DFT results

crystal	functional	remark	σ over sites of the H insertion energy per atom, from H$_{2}$ gas into the vacancy, empty charge state 0, filled charge state +1, E$_{F}$ = CBM [eV]
H_O in a-InSiO (In:Si = 14:1)	HSE06 (relaxed in HSE06)	a learned potential made the glass; not checked against measurements; only 6 of 12 sites gave a value	0.26